First-principles data

At the TASK level, N on O's site near the interface of amorphous HfO2 on amorphous InGa3Zn2O8 (0.6 Å into the amorphous InGa3Zn2O8 from interface 1) (remark: one site in one model; a metastable level in HSE06; the glass itself may hold the carrier; includes a wider rearrangement of the stack; the same calculation in HSE06 missed its lab check) shows a thermodynamic charge-state transition energy (+1/0) measured from the valence band top of amorphous InGa<sub>3</sub>Zn<sub>2</sub>O<sub>8</sub> of 1.96 eV.